Q: What does DFT (PBEsol) give for a manganese atom occupying a scandium lattice site (Mn_Sc) (site 2 of 2) in Y3ScO6 (No. 148) (1/4 substitution) (remark: doubtful: two programs disagree under PBEsol)?
A: The substitution energy E_sub is 6.2 eV.